Calculated properties

Crystal, Case, Theory, Remark, Result
(0001)-oriented α-Al2O3 with its surface hydroxylated to 15.3 bridging OH per nm², "Al atom (in C4H10AlO4; bonded to 2 O, and to 3 O of the surface) of the adsorbed product of the step O-AlMe(OiPr)* + O3 → O-Al(OiPr)(OOOMe)* (earlier: AlMe2(OiPr) monomer binds at O-H and loses Me as CH4), 0.73 nm⁻² coverage", PBEsol ΔSCF on r²SCAN+rVV10 geometries, not checked against measurements; the product may have lower forms, relative Al 2p3/2 binding energy (zero at Al bonded to O and 2 C in gas-phase Me2AlOiPr) -1.73 eV
"(0001)-oriented AlN with three-quarters of a monolayer of fluorine atoms, referenced to the topmost aluminum layer", "surface Al atom (bonded to F and 3 N; 1.7 Å below the adsorbate-free surface's top heavy atom) beside intact adsorbed NH3, 1.00 nm⁻² coverage", PBEsol ΔSCF on r²SCAN+rVV10 geometries, "its lab check passed, but had no case like this; the slab has an unscreened polarization field; the slab's own field lowers the top's lines by roughly 0.55 eV against the substrate's; a bond of the surface opens", Al 2p3/2 core-level shift with respect to the substrate line -0.22 eV